Q: What does PET-OMAD-S (machine-learned potential) give for Ti4PtGa (I422)?
A: The K0 is 133 GPa.

Q: What does MS0 give for Sc8C2N2Se3S (C2/m) ((001) in-plane biaxial strain of -3%)?
A: The electronic DOS in a window of about ±0.4 eV centered on the Fermi energy is 0.250 states/eV per atom.

Task: estimate the SCAN result for Al3Rh4Sc (Pmmm) (lattice fixed to that of ScRh4Ga3).
Answer: electronic DOS in a window of about ±0.2 eV centered on the Fermi energy 0.275 states/eV per atom

Task: estimate the DFT-r2SCAN result for La4Sn3 (R-3).
Answer: atomic volume 34 Å^3/atom